DFT results

Q: What does r2SCAN+rVV10 with HSE06 band edges give for Ta2GaC(0001) [P6_3/mmc] on Ag2SeO4(001) [Fddd] (remark: this method failed a lab check: a barrier's change between two metals on one substrate)?
A: The n-type barrier height is 0.29 eV and the p-type barrier height is 1.74 eV.

Q: What does r2SCAN+rVV10 give for Pd(111) on SnO2-ended BaSnO3(001) (cubic perovskite structure) (remark: this method failed a lab check: a work of adhesion's change between two substrates)?
A: The W_sep is 1.85 J m-2, the work of adhesion (capped at twice the metal surface energy) is 1.85 J m-2 and the contact angle θ is 91 °.

Q: What does r2SCAN+rVV10 give for F-43m GaAs(110) on Fm-3m LaP(100)?
A: The W_sep is 0.63 J m-2, the shortest film–substrate distance is 2.38 Å and the interfacial dipole is 0.79 eV.

Task: estimate the r2SCAN+rVV10 result for CrO2(100) [P4_2/mnm] grown on Sb2Te3(0001) [R-3m].
Answer: shortest film–substrate distance 2.94 Å and interfacial dipole 1.37 eV

Task: estimate the HSE result for the CdTe(110) [F-43m]/GaAs(110) [F-43m] heterojunction (remark: this method missed its lab check).
Answer: valence band offset E_v(CdTe) − E_v(GaAs) -0.41 eV and conduction band offset E_c(CdTe) − E_c(GaAs) -0.45 eV
Experimentally, the interface of GaAs with CdTe has a valence band offset of 0.21 eV (in size, (110) face, crystalline CdTe on cleaved GaAs(110), photoemission) and a conduction band offset of 0.25 eV (in size, average, CdTe(111) on GaAs(001), photoemission).

Q: What does r2SCAN+rVV10 give for P42/mnm TiO2(101) on Fm-3m Pd(111) (remark: carriers leaked into the film; this method missed its lab check)?
A: The out-of-plane ε_∞ of the film is 7.48.

Q: What does r2SCAN+rVV10 give for P42/mnm RuIn3(001) on Ia-3 Sc2O3(100)?
A: The W_sep is 1.35 J m-2, the shortest film–substrate distance is 2.14 Å and the interfacial dipole is 0.44 eV.

Task: estimate the r2SCAN+rVV10 result for ScGe2(010) [Cmcm] grown on Ag2O3(010) [Fdd2] (remark: this method failed a lab check: work of separation).
Answer: W_sep 8.90 J m-2

Task: estimate the r2SCAN+rVV10 result for InTe(111) [Fm-3m] grown on FeP2(001) [Pnnm] (remark: this method failed a lab check: work of separation).
Answer: W_sep 1.59 J m-2

Task: estimate the r2SCAN+rVV10 result for PtSi(101) [Pnma] grown on BaS3(101) [P-42_1m].
Answer: shortest film–substrate distance 2.19 Å and interfacial dipole 0.75 eV

Task: estimate the r2SCAN+rVV10 with HSE06 band edges result for the BaAgSb(0001) [P6_3/mmc]/HfSe2(0001) [P-3m1] heterojunction.
Answer: valence band offset E_v(BaAgSb) − E_v(HfSe2) 1.36 eV and conduction band offset E_c(BaAgSb) − E_c(HfSe2) 0.72 eV

Q: What does r2SCAN+rVV10 give for R-3m RbLuO2(0001) on Cmc21 BaMgF4(010)?
A: The W_sep is 0.29 J m-2, the shortest film–substrate distance is 2.80 Å and the interfacial dipole is -0.50 eV.

Q: What does r²SCAN give for Ag/Re?
A: The excess energy per unit interface area is 1.594 J m-2 and the work of separation W_sep is 2.071 J m-2.

Q: What does r²SCAN give for the GdSi/Si(001) interface, with interfacial Al?
A: The specific interface energy γ_i is 0.76 J m-2.

Task: estimate the r2SCAN with HSE06 band edges result for the PtSi/AlGaAs2(001) interface (remark: this method failed a lab check: a barrier's change between two contacts on one III–V crystal; this method failed a lab check: a barrier's change between two nitrides or other such compounds on Si or Ge).
Answer: n-type barrier height 0.93 eV and p-type barrier height 0.81 eV

Q: What does r2SCAN+rVV10 with HSE06 band edges give for PtSTe on ZrS2 (remark: unreliable, as it has next to no gap)?
A: The conduction band offset E_c(PtSTe) − E_c(ZrS2) is 0.974 eV.

Task: estimate the r²SCAN result for FeRu on amorphous ZrO2 (remark: a learned potential made the glass; this method failed a lab check: effective work function on HfO₂).
Answer: effective work function 4.438 eV

Task: estimate the r2SCAN+rVV10 with HSE06 band edges result for Na(110) on LaAlO3(10−14) (rhombohedral perovskite structure).
Answer: n-type barrier height 0.59 eV

Task: estimate the r2SCAN with HSE06 band edges result for a crystalline TaVN2 gate electrode on a-HfO2 (remark: a learned potential made the glass; doubtful).
Answer: p-type barrier height 4.356 eV

Task: estimate the r2SCAN+rVV10 result for LaAlO3(01-12) [R-3c] grown on SrZnF4(001) [I4_1/a].
Answer: shortest film–substrate distance 1.82 Å

Task: estimate the r²SCAN result for a crystalline Mo3ZrC4 gate electrode on a-ZrO2, with 7 O/nm² at the interface (remark: a learned potential made the glass; this method failed its lab check).
Answer: effective work function 4.253 eV

Q: What does r2SCAN+rVV10 with HSE06 band edges give for the KSmS2(10-14) [R-3m]/BaZnF4(010) [Cmc2_1] heterojunction (remark: 4f levels left out)?
A: The valence band offset E_v(KSmS2) − E_v(BaZnF4) is 4.18 eV and the conduction band offset E_c(KSmS2) − E_c(BaZnF4) is 0.10 eV.

Q: What does r2SCAN+rVV10 with HSE06 band edges give for Pna21 MgSiN2(010) on P3121 GaPO4(10-10)?
A: The valence band offset E_v(MgSiN2) − E_v(GaPO4) is 4.38 eV and the conduction band offset E_c(MgSiN2) − E_c(GaPO4) is 3.25 eV.

Task: estimate the r2SCAN+rVV10 result for HgCdTe2(001) [P-4m2] [zincblende (100)] grown on SrSe(100) [Fm-3m].
Answer: W_sep 0.50 J m-2, shortest film–substrate distance 3.02 Å and interfacial dipole 0.78 eV

Task: estimate the r2SCAN+rVV10 with HSE06 band edges result for the ZnSiAs2(100) [I-42d]/ZnSe(100) [F-43m] heterojunction, coincidence cell 2 (remark: not checked against measurements).
Answer: valence band offset E_v(ZnSiAs2) − E_v(ZnSe) 0.47 eV and conduction band offset E_c(ZnSiAs2) − E_c(ZnSe) -0.17 eV

Task: estimate the r2SCAN with HSE06 band edges result for the NiSi2/Si(001) interface, with interfacial Cl (remark: this method failed its lab check).
Answer: n-type barrier height 0.44 eV and p-type barrier height 0.68 eV

Q: What does r2SCAN+rVV10 give for Ta2Si(112) [I4/mcm] grown on Ti3O(0001) [P-31c]?
A: The W_sep is 4.66 J m-2, the shortest film–substrate distance is 2.56 Å and the contact potential difference V_CPD is -0.52 eV.

Task: estimate the r2SCAN+rVV10 result for Cu3Sn(100) [Pmmn] grown on AgInSe2(101) [I-42d].
Answer: shortest film–substrate distance 2.47 Å and interfacial dipole -0.07 eV

Task: estimate the r2SCAN+rVV10 result for HfO2(100) [Pca2_1] grown on ZrO2(001) [P4_2/nmc].
Answer: W_sep 3.52 J m-2, shortest film–substrate distance 2.13 Å and interfacial dipole 0.16 eV

Task: estimate the HSE result for I-42d CdSiAs2(110) on P-4m2 AlGaAs2(100) [zincblende (110)] (remark: not checked against measurements).
Answer: valence band offset E_v(CdSiAs2) − E_v(AlGaAs2) 0.06 eV and conduction band offset E_c(CdSiAs2) − E_c(AlGaAs2) -0.24 eV

Task: estimate the r2SCAN+rVV10 with HSE06 band edges result for the CdSnP2(110) [I-42d]/InGaP2(100) [P-4m2] [zincblende (110)] heterojunction (remark: not checked against measurements).
Answer: valence band offset E_v(CdSnP2) − E_v(InGaP2) 0.03 eV and conduction band offset E_c(CdSnP2) − E_c(InGaP2) -0.55 eV

Task: estimate the r2SCAN+rVV10 result for Ia-3 Sc2O3(100) on P2/c InNbO4(010).
Answer: W_sep 1.42 J m-2, shortest film–substrate distance 2.07 Å and interfacial dipole 0.07 eV